First-principles data

HSE06 without dispersion (on r²SCAN+rVV10's structures) predicts that Tl2S in P63/mmc (scheme: MBD-FI, parts: layers) has a HSE06 exfoliation energy without dispersion correction of 0.5 meV/Å².

HSE06 without dispersion (on r²SCAN+rVV10's structures) gives 2H-NbS$_2$ (scheme: MBD-FI, parts: layers) a HSE06 exfoliation energy without dispersion correction of -2.6 meV/Å².